First-principles data

We ran r2SCAN + transition-state theory with r2SCAN vibrations on a single Si adatom on the mixed Si–W-terminated C11b WSi$_2$(103) surface (bulk-terminated surface) (remark: this method missed its lab check on pure metals' adatoms; this ideal face wouldn't be stable in equilibrium) and found that its decimal logarithm of the defect diffusivity in cm²/s for surface migration along [010] at 300 °C is -6.9. We ran RPBE + transition-state theory with r2SCAN vibrations on the Ni adatom on Ni/Si-terminated δ-Ni2Si(101) (without reconstruction, thermodynamically most stable termination) (remark: the same calculation in r2SCAN missed its lab check on pure metals' adatoms; a lower path may exist; uses lower magnetic states in which it wasn't relaxed) and found that its lg D$_{defect}$ (D in cm²/s, 300 °C, ⊥ [010]) is -12.8, its log₁₀ δD (surface mass transport, cm³/s, 100 °C, across [010], stoichiometric) is -33.7, its log₁₀ δD (surface mass transport, cm³/s, 300 °C, across [010], stoichiometric) is -25.0 and its log₁₀ δD (surface mass transport, cm³/s, 400 °C, across [010], stoichiometric) is -22.6.